Computed values

GB diffusion of N in the Σ5 (210)[001] symmetric tilt GB of fcc Au; PBEsol (remark: the same calculation in r2SCAN missed its lab check); migration barrier of the interstitial N (along [001]) 0.45 eV
N diffusion along the Σ11 (113)[1-10] symmetric tilt grain boundary in bcc Mo; PBEsol (remark: the same calculation in r2SCAN missed its lab check); migration barrier of the interstitial N (along [1-10]) 1.30 eV; migration barrier of the interstitial N (along [33-2]) 3.32 eV
GB diffusion of N in the Σ5 (310)[001] symmetric tilt GB of fcc Ir; r²SCAN (remark: this method missed its lab check); migration barrier of the interstitial N (along [001]) 0.89 eV; migration barrier of the interstitial N (along [1-30]) 1.02 eV